Computed values

compound; system; functional; remark; infrared intensity lost (per cell, as that of one line of the same height) [km/mol]
α-cristobalite SiO2(101) with 4.9 single silanols per nm²; "loss peak (mostly the O-H stretch of hydrogen-bonded OH bonded to Si; the lower in wavenumber of 2 such) in the infrared difference spectrum (after less before, reacting groups only, field normal to the surface, 20 cm-1 line width) of the step Ge-O-H* + HfCl4 → Ge-O-HfCl3* + HCl (earlier: GeCl4 binds at O-H and loses Cl as HCl, then H2O replaces the grafted group's Cl with OH, releasing HCl (three times)), 1.6 nm² cell"; r²SCAN+rVV10; "not checked against measurements; the product may have lower forms"; 98